Compound  Symmetry  System  Functional  Remark  Result
Sb_Zn-doped MgZnO2 (Pmc21) at 6.25% site fraction, 1.3×10²¹ Sb/cm³  -  ordered alloy, periodic neutral dopants, undoped r2SCAN lattice parameters, site sym. m, w/o SOC  LAK on r²SCAN geometries  not checked against measurements; another form is close in energy, and other methods may prefer it  impurity potential seen by electrons 1.26 eV from E_C at a crystal momentum transfer of 0.74 Å⁻¹ (rms matrix element × V_cell) 250 eV Å³
the reaction Mo(NH2)I4* → Mo(NH)I4* + H* on Mo/N-terminated β-Mo2N(001)  -  -  r²SCAN+rVV10//rev-vdW-DF2  this method puts whole depositions too far uphill; close to its periodic image, so may depend on the cell's size; a pose with a barely broken bond is lower  surface reaction energy ΔE, each adsorbate in its own cell 0.37 eV
reaction Ru(EtCp)2* → Ru(EtCp)* + (EtCp)* on Al-terminated RuAl(100) precovered with 1.2 (EtCp) per nm²  -  1.61 nm² surface supercell  harmonic transition-state theory on rev-vdW-DF2  this method missed its lab check on clean surfaces' barriers; the barrier may be too high, as the path starts above the reactants' lowest state; the layer rearranges into a higher form than its reference, and a lower one may exist; the search may have missed a lower arrangement of the layer; the saddle is mainly another motion than the bond's breaking; may be too fast, as any rise to the separated fragments isn't counted  log10(k_f/s⁻¹) at 200 °C -13.4; log10(k_f/s⁻¹) at 300 °C -8.8; log10(k_f/s⁻¹) at 400 °C -5.6; log10(s_r) at 300 °C, with s_r the reactive sticking coefficient without blocking by the layer -19.5
amorphous In-Ga-Zn-O (In:Ga:Zn = 1:3:6)  -  O atom (bonded to 1 Ga and 3 Zn at 1.87 to 2.05 Å), melt-quench model no. 8, without defects  r²SCAN with semicore states  such values missed their lab check; a learned potential made the glass  electric quadrupole coupling constant C_Q of the O-17 nucleus 2.41 MHz
a single W adatom on Ta(110) with Pb in a quarter of its top layer  -  -  r²SCAN+rVV10  the adatom is metastable, as it's lower once it enters or rearranges the surface; the added element's arrangement is assumed  exchange-reaction energy with a surface atom -0.249 eV
amorphous In-Ga-Zn-O (In:Ga:Zn = 3:1:2)  -  O atom (neighbours Zn at 1.95 Å (which has 4 O), In at 2.01 Å (6 O), In at 2.06 Å (6 O); 2.41 Å from the defect) at an O vacancy with one H 3.6 Å away (charge -1; as H on metal; the missing O was bonded to 3 In and 1 Ga; the metals nearest to the vacant site are Zn at 1.5 Å, Ga at 1.6 Å, In at 2.5 Å, Zn at 2.8 Å and Zn at 3.5 Å)  DFT (r2SCAN)  not checked against measurements; a learned potential made the glass; it may ionize in a larger cell; metals trap two of the electrons, and in HSE06 such forms are almost never as stable as charge +1; without the cell's charged background, about 0.2 eV higher per unit of positive charge; with the core hole its sign may differ  O 1s XPS binding energy shift (initial-state approximation) referenced to the mean of all O sites in the defect-free film -0.98 eV; initial-state O 1s core-level binding energy shift relative to the same atom in the defect-free structure -0.53 eV
added fluorine atom in amorphous W2C  -  ensemble average over cells  r²SCAN on a learned potential's geometries  the search's rougher settings may have chosen the wrong site or path; the chain of hops may not join up in DFT; an unconverged hop may be higher; a learned potential made the glass  average hop distance along the lowest-barrier percolating path 1.5 Å
InF3(01-12)  -  ligand transfer F* + CCl4 → Cl* + CFCl3, which hands Cl to a top In atom (originally bonded to 6 F), 1.17 nm² cell  HSE06-D3(BJ)//r²SCAN+rVV10  r2SCAN+rVV10 missed its lab check on barriers; includes a rearrangement after desorption; the saddle may be that of another motion  largest cumulative energy rise from any state to a later one on the reaction and desorption pathway 1.22 eV
F-covered Si(100)-p(2×1) with all dimers doubly occupied (one F per dimer Si)  -  O atom (in C6H15O3Si; bonded to C and Si; one of 3 alike) of reacted Si(OEt)4 (split into C6H15FO3Si (with F from the slab, with no bond to the surface) and C2H5O (on Si)), coverage = 0.85/nm2  PBEsol ΔSCF on r²SCAN+rVV10 geometries  its lab check passed, but had no case like this; other products may be lower  binding energy E_b of the oxygen 1s level with respect to the vacuum level of the surface without adsorbates (calibrated to one measured line) 537.69 eV
the transition state of the gas-phase protolysis SiBr3I + HI → SiBr2I2 + HBr  -  singlet path  ωB97X-D3(BJ)  -  imaginary frequency magnitude 445 cm^-1; d(Br–I) of the additional bond between the reactants 3.31 Å; Mayer bond order for the additional inter-reactant Br-I bond 0.13; sum of Hirshfeld atomic charges Σq over the fragment from reactant 1 0.03 e
titanium trialuminide  I4/mmm, #139  free-standing [001] nanowire (d = 1.06 nm), Al3Ti-type (D022), 48 atoms per axial period, composition Al36Ti12  RPBE on rescaled r²SCAN geometries  this method missed its lab check on elements' work functions; partly reconstructed from the ideal cut  electron work function 3.96 eV
diamond-cubic germanium  -  complex formed by P on a lattice site and P on a lattice site, total spin moment of 1 μB in the +1 charge state and 0 μB in the 0 charge state  DD-r²SCAN  the pair isn't bound at some charges  mass-weighted lattice relaxation ΔQ between the +1 and 0 charge states 2.48 amu^½ Å; maximum ionic displacement between the +1 and 0 charge states 0.12 Å
an O vacancy near the interface of amorphous Al2O3 on β-Ga2O3(-201)  -  1.0 Å into the amorphous Al2O3 from interface 2  TASK  one site in one model; shallow levels aren't counted; a lower structure may be missing  stable charge state q for E_F at valence-band maximum of β-Ga2O3 2 e; stable charge state at E_F = CBM of β-Ga2O3 0.00 e
GaAl3P4  P-43m  Rh on Ga's site, an ordered alloy  hybrid DFT (HSE06)  -  minimum Rh–P interatomic distance in charge state -2 2.34 Å; off-center displacement of Rh (charge state -2) 0.16 Å
HfF4(100) with a single extra HfF4 formula unit  -  ligand transfer F* + Sn(acac)2 → acac* + SnF(acac), which hands acac to the added Hf atom (originally bonded to 6 F), surface unit cell of 1.52 nm²  rev-vdW-DF2//r²SCAN+rVV10  not checked against measurements  E(most strongly bound state found) − E(separated reactants) -2.61 eV; ΔE_r from the lowest-energy bound state found to the separated products 1.65 eV
N3 Ta4  I4/mmm, #139  diffusion of interstitial Cu, rock-salt (B1) derivative with ordered vacancies  PBEsol on r²SCAN geometries  not checked against measurements; a lower path may be missing  migration barrier within the (001) plane 4.46 eV; upper limit on the migration energy for diffusion in all three dimensions 4.77 eV; solution energy at the highest saddle point, relative to bulk Cu 7.65 eV
cleavage of SiH2Cl2* into SiHCl2* and H* on CoSi(100) with Co/Si termination and 1.9 preadsorbed EtCp per nm²  -  1.56 nm² surface supercell  harmonic transition-state theory on rev-vdW-DF2  this method missed its lab check on clean surfaces' barriers; it may split as it lands  log10(k_f/s⁻¹) at 200 °C 11.2; log10(k_f/s⁻¹) at 300 °C 11.6; log10(k_f/s⁻¹) at 400 °C 11.9
rutile SnO2  P42/mnm  Sc on Sn's site, charge +1, spin 1, about C2v symmetry, nucleus: Sc with 6 O at 2.01 to 2.27 Å, part of the defect, 2.27 Å from the atom with the most spin  DD-PBE0 on HSE06 geometries  -  net unpaired spin inside the atomic Voronoi polyhedron -0.018 electrons
4H-SiC(000-1), with one H on each top C atom, after replacing 1.0 H per nm² by Br  -  reaction H(surface) + HBr(g) → Br(surface) + H2(g), 0.98 nm² cell  r²SCAN+rVV10  this method missed its lab check on metals; on the hexagonally stacked one of this polytype's two terraces  average ΔE of reaction over the coverage range from zero to the present coverage 0.47 eV
ordered Mg0.125Zn0.875Se  F-43m, #216  Na substituting for Mg, alloy with ordered site occupancies  DFT (r2SCAN)  -  number of unpaired electrons in the 0 charge state 1; number of unpaired electrons in the -1 charge state 0.0
w-aluminum nitride  -  K substituting for Al, charge -1, spin 1/2, about Cs symmetry, nucleus: N with 4 Al at 1.86 to 1.90 Å, 2.73 Å from the atom with the most spin, mean of 2 alike  hybrid DFT (HSE06)  -  ¹⁴N Fermi contact hyperfine constant 4.67 MHz; axial part b of the ¹⁴N hyperfine interaction (A∥ = a_iso + 2b) 2.64 MHz; ¹⁴N NQCC -0.24 MHz; asymmetry of the EFG tensor 0.34; net unpaired spin inside the atomic Voronoi polyhedron 0.044 electrons; l = 0 projected spin population in the atom's PAW sphere 0.002 electrons
gas-phase proton-transfer reaction Ga(C2H5)(NH2)2 + NH3 → Ga(NH2)3 + C2H6  -  -  transition-state theory with Eckart tunneling on r²SCAN-D4//ωB97X-D3(BJ)  the same calculation in ωB97M-V missed its lab check on rates  common logarithm of the high-pressure limiting rate coefficient in cm³ molecule⁻¹ s⁻¹ at 100 °C -25.8; common logarithm of the high-pressure limiting rate coefficient in cm³ molecule⁻¹ s⁻¹ at 200 °C -23.4; common logarithm of the high-pressure limiting rate coefficient in cm³ molecule⁻¹ s⁻¹ at 300 °C -21.8; common logarithm of the high-pressure limiting rate coefficient in cm³ molecule⁻¹ s⁻¹ at 400 °C -20.5
pristine molybdenum (110) substrate  -  Cl atom (bonded to 3 Mo of the surface) of reacted SiH3Cl (split into SiH2 (on Mo), H (on Mo) and Cl (on Mo)), coverage = 0.89/nm2  PBEsol ΔSCF on r²SCAN+rVV10 geometries  its lab check passed, but had no case like this; other products may be lower  Cl 2p3/2 BE (vs. E_F, one-point calibration to experiment) 199.43 eV
Zr adatom on a free-standing h-BN monolayer with a 21.8° 5-7 grain boundary with N-N bonds  -  -  r²SCAN+rVV10  not checked against measurements; a trap on the path costs more to leave; from below, a trap on the path costs more to leave; the highest hop lies on one face, not in the crossing; assumes that the spin changes freely  penetration barrier from above, relative to the landing site 0.67 eV; crossing barrier from the lower face to the upper face, with the landed adatom as initial state 0.72 eV